First-principles data

| compound | space group | method | remark | result |
|---|---|---|---|---|
| Tl2TiO5 | Pbam | DFT (r2SCAN) | no self-trapped carrier was found | electron self-trapping energy 0.00 eV |
| WO3 | No. 9 | DFT (r2SCAN) | - | electron self-trapping energy 0.30 eV; depth of the self-trapped electron's level 0.87 eV |